According to BLYP, Zn7Zr6 (R-3m) has a density of states within about 0.4 eV of the Fermi energy of 0.926 states/eV per atom.
At the rev-vdW-DF2 level, CuPtO4 (I41md) shows a density of states within about 0.4 eV of the Fermi energy of 0.742 states/eV per atom, a spin polarisation in the vicinity of the Fermi level of -1.85 % and a maximum spin magnetic moment on a single atom of 0.168 μ_B.
At the DFT-PBEsol level, Al4Hf5 (P63/mcm) shows a density of states within about 0.4 eV of the Fermi energy of 0.795 states/eV per atom.
According to DFT-PBEsol, Ti2MgO4 (Cmcm) (+3% isotropic strain within the (001) plane) has a density of states within about 0.4 eV of the Fermi energy of 0.463 states/eV per atom, a strain energy of 20.82 meV per atom and an average in-plane stress (tensile positive) of 11.30 GPa.
At the DFT-r2SCAN level, Ga5RuU (P4/mmm) (+2.4% strain applied along the [001] axis) shows a density of states within about 0.4 eV of the Fermi energy of 0.502 states/eV per atom and a maximum spin magnetic moment on a single atom of 2.260 μ_B.
According to BEEF-vdW, Ti4Ru2NiAl9 (P4mm) has a density of states within about 0.4 eV of the Fermi energy of 0.723 states/eV per atom.
According to v2-sregTM, CuRu9Fe2 (P4/mmm) has a density of states within about 0.4 eV of the Fermi energy of 1.095 states/eV per atom, a spin polarisation in the vicinity of the Fermi level of -2.70 % and a maximum spin magnetic moment on a single atom of 1.720 μ_B.
At the DFT-r2SCAN level, Pt3Pd3Co (R3m) (ferromagnetic order) shows a density of states within about 0.4 eV of the Fermi energy of 1.167 states/eV per atom, a spin polarisation in the vicinity of the Fermi level of -31.16 % and a maximum spin magnetic moment on a single atom of 2.200 μ_B.
According to BEEF-vdW, GaAlAg4Y6 (C2/m) has a density of states within about 0.4 eV of the Fermi energy of 0.911 states/eV per atom.
According to DFT-PBEsol, AlAuSr (Pnma) (constrained to the CaAuAl lattice) has a density of states within about 0.4 eV of the Fermi energy of 0.436 states/eV per atom.
According to DFT-r2SCAN, Al4Cu3CoTa4 (Amm2) (pressurized to 10 GPa) has a density of states within about 0.4 eV of the Fermi energy of 0.656 states/eV per atom.
At the DFT-HSE06 level, In3Rh (Pnma) shows a density of states within about 0.4 eV of the Fermi energy of 0.317 states/eV per atom.
At the DFT-PBEsol level, Al2Fe3Mn (P-3m1) (remark: doubtful) shows a density of states within about 0.4 eV of the Fermi energy of 1.164 states/eV per atom, a spin polarisation in the vicinity of the Fermi level of 53.84 % and a maximum spin magnetic moment on a single atom of 2.156 μ_B.
According to LDA (VWN), Ag3Cd2AsO6 (C2/m) (+3.6% shear strain between [010] and [100]) has a density of states within about 0.4 eV of the Fermi energy of 0.161 states/eV per atom.
According to DFT-r2SCAN, Ni6Ti7 (R-3m) (+1.5% isotropic strain within the (0001) plane) has a density of states within about 0.4 eV of the Fermi energy of 1.190 states/eV per atom, a strain energy of 5.290 meV per atom and an average in-plane stress (tensile positive) of 3.958 GPa.
At the vdW-DF2 level, AlPtCoRh (Pmmm) (collinear up-up-down state) (remark: doubtful: it relaxed to a cell whose proportions differ from the given one's by over 8%) shows a density of states within about 0.4 eV of the Fermi energy of 1.099 states/eV per atom, a spin polarisation in the vicinity of the Fermi level of -17.98 %, a maximum spin magnetic moment on a single atom of 1.755 μ_B and an energy referenced to the solution from a parallel initial spin alignment of -2.590 meV per Co atom.
According to DFT-PBEsol, InNi2Cu2Zr (P-4m2) (constrained to the YCu2Ni2In lattice) (remark: doubtful: the average over energy may be far from the value at the Fermi level itself, and can even change the other way) has a density of states within about 0.4 eV of the Fermi energy of 0.665 states/eV per atom.
According to MS-PBEl, NbTaS4 (Pm) has a density of states within about 0.4 eV of the Fermi energy of 0.619 states/eV per atom.
According to rMS-RPBEl, NiVSi (Pnma) (-1% isotropic strain within the (010) plane) has a density of states within about 0.4 eV of the Fermi energy of 0.741 states/eV per atom.
At the DFT-PBEsol level, TaCoNiGa (P4/nmm) shows a density of states within about 0.4 eV of the Fermi energy of 0.638 states/eV per atom, a spin polarisation in the vicinity of the Fermi level of -3.60 %, a maximum spin magnetic moment on a single atom of 0.761 μ_B and a ΔE relative to the F-43m configuration of -22.65 meV per atom.
At the DFT (LDA) level, Cu5MoNb6 (Immm) shows a density of states within about 0.4 eV of the Fermi energy of 0.807 states/eV per atom.
At the rVV10 level, BiNi4Hf4Sb3 (P21/m) shows a density of states within about 0.4 eV of the Fermi energy of 0.649 states/eV per atom, a maximum phonon frequency at Γ (simulation cell) of 267.7 1/cm and a ΔE relative to the Fmm2 configuration of -0.470 meV per atom.
According to DFT-PBEsol, Pt16BiAs (C2/m) has a density of states within about 0.4 eV of the Fermi energy of 0.992 states/eV per atom, a VRH shear modulus G of 54.25 GPa, an E_Hill of 151.7 GPa, a polycrystalline Poisson's ratio ν (Hill average) of 0.398, a longitudinal wave velocity of the polycrystalline aggregate of 3.980 km/s and a polycrystalline shear wave velocity of 1.640 km/s.
At the MS2 level, GaAlPd5Ca (Fmm2) shows a density of states within about 0.4 eV of the Fermi energy of 0.339 states/eV per atom.
According to DFT (LDA), SnVW2Se8 (P3m1) has a density of states within about 0.4 eV of the Fermi energy of 0.546 states/eV per atom, a spin polarisation in the vicinity of the Fermi level of 11.85 % and a maximum spin magnetic moment on a single atom of 0.821 μ_B.
According to DFT-PBEsol, Al3Co6MoHf2 (P4/mmm) has a density of states within about 0.4 eV of the Fermi energy of 0.690 states/eV per atom, a spin polarisation in the vicinity of the Fermi level of 1.95 % and a maximum spin magnetic moment on a single atom of 1.191 μ_B.
According to DFT-r2SCAN, Pt8Co4Fe (C2/m) (pressurized to 8 GPa) (remark: doubtful: the average over energy may be far from the value at the Fermi level itself, and can even change the other way) has a density of states within about 0.4 eV of the Fermi energy of 0.719 states/eV per atom.
At the rev-vdW-DF2 level, Pt4S5Te3 (Pm) (sheared by +1.5% between the [100] and [010] axes) shows a density of states within about 0.4 eV of the Fermi energy of 0.313 states/eV per atom, a strain energy of 0.839 meV per atom and a shearing stress of 0.867 GPa.
According to DFT-r2SCAN, HfTaO4 (P4/nmm) (at 10 GPa) (remark: doubtful: the average over energy may be far from the value at the Fermi level itself, and can even change the other way) has a density of states within about 0.4 eV of the Fermi energy of 0.638 states/eV per atom.
According to DFT-PBEsol, Fe2S3N (C2/m) (C2/m ordering, 50% unlike pairs) has a density of states within about 0.4 eV of the Fermi energy of 0.388 states/eV per atom and a ΔE relative to the Pm configuration of -30.52 meV per atom.
According to BEEF-vdW, In4AuAg (P-6m2) (remark: doubtful) has a density of states within about 0.4 eV of the Fermi energy of 0.319 states/eV per atom.
According to DFT-HSE06, Zn2Ag2Cd3P4 (P-3m1) has a density of states within about 0.4 eV of the Fermi energy of 0.163 states/eV per atom.